Calculated properties

Q: What does DD-RSH-CAM give for an Y substitutional on Al (YAl) in rhombohedral LaAlO3 (remark: a charge may not be stable; a further charge may be stable)?
A: The q_max (stable charge states) is 1 e.

Task: estimate the hybrid DFT (HSE06) result for a F substitutional on Te (FTe) in BiSbTe3 [P2/m] (ordered alloy, 1e site, first shell of 2 Sb and 4 Bi atoms, mean neighbour distance 3.23 Å) (remark: this method missed its lab check).
Answer: q_max (stable charge states) 1 e and lowest stable charge state q -1 e

Q: What does DD-RSH-CAM give for a Ge substitutional on Ga (GeGa) in ordered Ga0.25Al0.75P [P-43m] (chemically ordered alloy) (remark: a lower state may be missing; a further charge may be stable; this method missed its lab check)?
A: The q_max (stable charge states) is 1 e and the lowest stable charge state q is 0.00 e.

Task: estimate the hybrid DFT (HSE06) result for an Er substitutional on Ce (ErCe) in ceria (CeO2) (remark: not checked against measurements).
Answer: q_max (stable charge states) 3 e and lowest stable charge state q -1 e

Q: What does DD-RSH-CAM give for a C substitutional on Sb (CSb) in ordered AlSb0.5As0.5 [P-4m2] (chemically ordered alloy) (remark: this method missed its lab check)?
A: The q_max (stable charge states) is 0.00 e and the lowest stable charge state q is -1 e.

Task: estimate the DD-RSH-CAM result for Sr on Al's site in luzonite Ga3AlAs4 [P-43m] (an ordered alloy) (remark: a charge may not be stable; this method missed its lab check).
Answer: q_max (stable charge states) 1 e

Task: estimate the hybrid DFT (HSE06) result for a Ni substitutional on Ga (NiGa) in ordered Ga0.75Al0.25P [P-43m] (chemically ordered alloy) (remark: this method missed its lab check).
Answer: q_max (stable charge states) 0.00 e and lowest stable charge state q -2 e

Task: estimate the hybrid DFT (HSE06) result for a Ba substitutional on Zn (BaZn) in ZnInGaO4 [R3m].
Answer: q_max (stable charge states) 1 e and lowest stable charge state q 0.00 e